{"formula": "IrAsSe", "sg": "P2₁3", "xc": "N12", "highest Gamma-point phonon wavenumber of the calculated cell [cm^-1]": 274.2}
{"formula": "BeZnHgTe3", "sg": "Cc", "xc": "DFT-r2SCAN", "reciprocal of the direction-averaged inverse hole effective mass [mₑ]": 0.272}
{"formula": "Sc₂Ni₂Ge", "sg": "Immm", "case": "+1% biaxial strain in the (010) plane", "xc": "PET-OMAD-S (machine-learned potential)", "lowest optical phonon frequency at Γ (imaginary shown as negative) [cm^-1]": 99.68}
{"formula": "In2Ga5P7", "sg": "I-4m2", "xc": "DFT-r2SCAN", "crystal density [g/cm3]": 4.338, "mean nearest-neighbour (NN) spacing [Å]": 2.397, "unit cell dimension a [Å]": 3.938, "length of lattice vector c [Å]": 39.25, "average distance from the P site to its 4 nearest neighbors [Å]": 2.419}